diamond-cubic Ge in Fd-3m, Bi on Ge's site next to P on Ge's site, at the measured lattice, charge 0, atom: Ge with 1 P at 2.36 Å and 3 Ge at 2.45 to 2.47 Å, 2.4 Å from the defect
functional: r²SCAN
Bader charge of Ge (ground state): 0.15 e
change in the Bader charge of Ge (from the perfect crystal): 0.15 e

surface step Pt(CH2CHCH2)* + H* → Pt* + CH3CHCH2* on the Pt(111) surface
functional: rev-vdW-DF2
remark: this method missed its lab check; the saddle is only one stage's, and another may be higher; DFT didn't follow the whole path
activation barrier from the separately adsorbed reactants: 0.93 eV

reaction Hf(CH3O)(MeCp)2(CH3)(g) + SiH3CH3(g) → HfSi(s) + 2 cyclo[C(CH2)CHCHCHCH](g) + HCHO(g) + 2 H2(g) + 2 CH4(g)
functional: optB88-vdW//rev-vdW-DF2
remark: this method missed its lab check, putting depositions too far uphill
electronic reaction energy: 4.89 eV
reaction free energy with each gas at 1 bar (200 °C): 1.29 eV
reaction free energy with each gas at 1 bar (300 °C): 0.63 eV
reaction free energy with each gas at 1 bar (400 °C): -0.02 eV

trivanadium silicide (V3Si) in Pm-3n, randomly located silicon vacancy defects (V_Si), 6.2 per 100 lattice sites, i.e. 25% of the Si sublattice, ferromagnetic initialization
functional: r²SCAN on PBEsol geometries
remark: some moments ended antiparallel, which may not be the lowest order; many defects may have changed form on relaxing; this functional tends to overestimate metals' moments
mean size of an atom's magnetic moment: 0.06 μB
largest size of an atom's magnetic moment: 1.48 μB